La29As24Te4Se3 (C2/m) / r2SCAN+rVV10 / volume per atom: 30.7 Å3/atom
LiCoAl2 (Fm-3m) / r2SCAN / volume per atom: 12.3 Å3/atom
CsNb3O8 (C2/m) / HSE06 / volume per atom: 16.3 Å3/atom
Bi6Zr9Te16 (P-1) / r2SCAN+rVV10 / volume per atom: 32.3 Å3/atom
Li3Y7Ge2S8 (P-1) / r2SCAN / volume per atom: 21.9 Å3/atom
Sr10Ca2Al14O32Te (I-4) / r2SCAN / volume per atom: 15.8 Å3/atom
Rb8Zn4Ge4O15(O2) (P21) / r2SCAN / volume per atom: 16.4 Å3/atom
K2Mg2Se2S (I-4m2) / HSE06 / volume per atom: 26.9 Å3/atom
Be2GeTe4 (I-42m) / r2SCAN+rVV10 / volume per atom: 26.6 Å3/atom
BeGeAs2 (Pca21) / HSE06 / volume per atom: 19.7 Å3/atom
Ag9Ta8O24 (R-3) / r2SCAN / volume per atom: 13.7 Å3/atom
ordered Mg0.75Zn0.25O (C2/m) / r2SCAN / volume per atom: 9.4 Å3/atom